tetragonal PbBa4O5 (I4), biaxially strained by +1% in the (001) plane by DFT (PBEsol) (remark: without LO-TO splitting) → ω_max(Γ) 369 cm-1
half-Heusler TiIrAs (F-43m), at 2 GPa by DFT-LDA → lowest optical phonon frequency at Γ (imaginary shown as negative) 215.8 cm-1